Formula	System	Functional	Remark	O 1s XPS binding energy referred to the vacuum level of the surface before adsorption and calibrated to a single measured peak [eV]	XPS chemical shift of O 1s from the substrate component [eV]	O 1s core-level shift excluding final-state screening, relative to the same line of the substrate [eV]	O 1s core-level shift from the substrate line (final-state part only) [eV]
hydroxylated α-cristobalite SiO<sub>2</sub>(101) (single silanols, 4.9 OH/nm²)	O atom (in C5H14InO; bonded to H, C and In; accepting an H bond from O, donating an H bond to O) of reacted InMe2(OiPr) (turned into C5H14InO (with H from the slab, on O)), surface coverage 0.61 nm⁻²	r2SCAN ΔSCF on r2SCAN+rVV10 geometries	its lab check passed, but had no case like this; other products may be lower	538.90	0.93	1.09	-0.16
bare alpha-Al<sub>2</sub>O<sub>3</sub> (0001)	surface O atom (bonded to 2 Al, and to Si of the adsorbate; 0.1 Å above the adsorbate-free surface's top heavy atom) beside reacted SiH2Cl2 (split into SiH2 (on O) and 2 × Cl (on Al)), surface coverage 0.73 nm⁻²	r2SCAN ΔSCF on r2SCAN+rVV10 geometries	its lab check passed, but had no case like this; other products may be lower	536.58	1.24	1.07	0.17